| Formula | Space group | Case | Theory | Remark | EA [eV] |
|---|---|---|---|---|---|
| InGa3Se3S | - | neutral S vacancy in a sheet, 48-atom cell | optB88-vdW | - | 4.6 |
| CuAsO2 | - | neutral O-site vacancy in a sheet, 32-atom supercell | HISS | doubtful | 2.0 |
| α-calcium fluoride(3 1 1) surface | - | 16.3-Å-thick slab | DFT-PBEsol | - | 1.4 |
| ZnAcAsO(1 0 1) surface | P4/nmm, No. 129 | 11.3-Å-thick slab | DFT-PBEsol | - | 1.9 |